Simulation summary

V2TaC2 in R-3m, #166; r²SCAN; free-carrier plasma frequency: 4.76 eV; RMS Fermi velocity: 4.42 ×10⁵ m/s; ρ0λ product: 10.4 ×10⁻¹⁶ Ω m²; smallest principal plasma frequency: 4.69 eV; maximum plasma frequency: 4.89 eV; resistivity × MFP along the best axis: 9.97 ×10⁻¹⁶ Ω m²